DFT results

- interstitial H near the Si$_3$N$_4$/GaN interfaces on both polar faces, 2.5 Å into the GaN from interface 2, the N face, (000-1), of GaN against Si3N4, bonded to 1 N at charge +1, bonded to 2 Ga at charge -1: r2SCAN (remark: one site in one model; the H stays a proton, with its electrons on the stack's own atoms; the same calculation in HSE06 missed its lab check) effective correlation energy U (charge 0) -0.59 eV
- an O vacancy near the interface of amorphous SiO2 on monolayer MoS2, 5.1 Å into the amorphous SiO2 from interface 1, at a site bonded to 2 Si: HSE06+D3(BJ) (remark: one site in one model; not converged with the cell's size; this method missed its lab check) effective correlation energy U (charge +1) -1.40 eV
- vacant O site near the boundary between Al$_2$O$_3$ and In$_{0.5}$Ga$_{0.5}$As(110), 2.5 Å into the amorphous Al2O3 from interface 2, the lower (110) face of In0.5Ga0.5As against Al2O3, at a site bonded to 3 Al: r2SCAN (remark: one site in one model; includes a wider rearrangement of the stack; not converged with the cell's size; a lower structure may be missing; the same calculation in HSE06 missed its lab check) effective correlation energy U (charge +1) -1.37 eV
- near-interface Ga vacancy in a pseudomorphic Al$_{0.25}$Ga$_{0.75}$N/GaN(0001) heterostructure, 4.2 Å into the GaN from interface 2, the N face, (000-1), of GaN against Al0.25Ga0.75N, at a site bonded to 4 N: HISS (remark: one site in one model; a broken-symmetry spin state; the same calculation in HSE06 missed its lab check) effective correlation energy U (charge 0) 0.45 eV
- interstitial Ge near the interface of HfO2/SiO2 on Si0.75Ge0.25(001) strained to Si, 2.3 Å into the amorphous SiO2 from interface 4, the lower (001) face of Si0.75Ge0.25 against SiO2, bonded to 3 O at charge +2, bonded to 1 H + 1 O + 1 Si at charge 0: TASK (remark: one site in one model; the defect moves or rebonds away from this site; the same calculation in HSE06 missed its lab check) effective correlation energy U (charge +1) -0.89 eV
- N on O's site in amorphous In-Ga-Zn oxide (In:Ga:Zn = 1:1:4), mean over sites: HSE06 (remark: a learned potential made the glass; not checked against measurements, and a related check on crystals missed; a single hole may be bound too weakly) effective correlation energy U 0.19 eV
- V_O near the interface of orthorhombic Hf$_{0.5}$Zr$_{0.5}$O$_2$ with its (100) face on amorphous Al$_2$O$_3$, 0.8 Å into the orthorhombic Hf0.5Zr0.5O2 from interface 1, at a site bonded to 1 Al + 1 Hf + 1 Zr: HSE06 (remark: one site in one model; this method missed its lab check) effective correlation energy U (charge +1) 0.14 eV
- Si on C's site near the interface of nitrided SiO2 on the polar faces of 4H-SiC, 3.1 Å into the 4H-SiC from interface 2, the C face, (000-1), of 4H-SiC against nitrided SiO2, at a site bonded to 4 Si: HSE06 (remark: one site in one model; includes a wider rearrangement of the stack; not converged with the cell's size; a broken-symmetry spin state; this method missed its lab check) effective correlation energy U (charge +3) 0.07 eV, effective correlation energy U (charge +2) -0.19 eV
- interstitial O in amorphous In-Ga oxide (In:Ga = 1:5), at a site where it rests at charge 0 as a peroxide ion, with O bonded to Ga at 1.87 Å, Ga at 2.12 Å, and O bonded to Ga at 1.89 Å: DD-PBE0 (remark: a learned potential made the glass; not checked against measurements, and a related check on crystals missed; a single hole may be bound too weakly; one site in one model; includes a lasting rearrangement of the glass) effective correlation energy U -0.53 eV
- nitrogen on the oxygen site near the interface of a-HfO$_2$ on a-InGaZn$_4$O$_7$, 0.2 Å into the amorphous InGaZn4O7 from interface 2, at a site bonded to 2 Hf + 1 Zn: HSE06 (remark: one site in one model; this method missed its lab check) effective correlation energy U (charge +1) 0.41 eV, effective correlation energy U (charge 0) 0.15 eV
- interstitial O near the interface of Al2O3 on GaN(0001), 0.0 Å into the GaN from interface 2, the N face, (000-1), of GaN against Al2O3, bonded to 3 Ga at charge +2, bonded to 3 Al at charge -2: TASK (remark: one site in one model; includes a wider rearrangement of the stack; the defect moves or rebonds away from this site; not converged with the cell's size; its depth differs with its charge; the same calculation in HSE06 missed its lab check) effective correlation energy U (charge 0) 0.91 eV
- interstitial H near the Si$_3$N$_4$/Si(111) interface, 2.4 Å into the Si from interface 2, bonded to 1 Si at charge +1, bonded to 1 Si at charge -1: TASK (remark: one site in one model; the same calculation in HSE06 missed its lab check) effective correlation energy U (charge 0) -0.52 eV
- H interstitial near where pseudomorphic Al$_{0.25}$Ga$_{0.75}$As meets the (001) face of GaAs, 7.0 Å into the GaAs from interface 2, bonded to 1 As + 1 Ga at charge +1, bonded to 1 Ga at charge -1: r2SCAN (remark: one site in one model; its depth differs with its charge; the same calculation in HSE06 missed its lab check) effective correlation energy U (charge 0) -0.73 eV
- interstitial O in amorphous In-Ga-Zn oxide (In:Ga:Zn = 1:3:2), at a site where it rests at charge 0 as a peroxide ion, with O bonded to Ga at 1.88 Å, Zn at 2.05 Å, and O bonded to Zn at 2.13 Å, In at 2.21 Å: r2SCAN (remark: a learned potential made the glass; not checked against measurements, and a related check on crystals missed; a single hole may be bound too weakly; one site in one model; includes a lasting rearrangement of the glass) effective correlation energy U -0.66 eV
- single silicon vacancy near the boundary between SiO$_2$ and (001) Si$_{0.75}$Ge$_{0.25}$ epitaxially strained to Si, 7.8 Å into the Si0.75Ge0.25 from interface 1, at a site bonded to 1 Ge + 3 Si: HISS (remark: one site in one model; the same calculation in HSE06 missed its lab check) effective correlation energy U (charge +1) 0.36 eV, effective correlation energy U (charge 0) 0.53 eV, effective correlation energy U (charge -1) 0.42 eV
- zinc on the silicon site near the interface of a-SiO$_2$ on a-InGaZnO$_4$, 0.8 Å into the amorphous SiO2 from interface 2, at a site bonded to 4 O: HSE06 (remark: one site in one model; includes a wider rearrangement of the stack; involves a charge at which the stack's own anions bond to each other; not converged with the cell's size; this method missed its lab check) effective correlation energy U (charge -1) -0.20 eV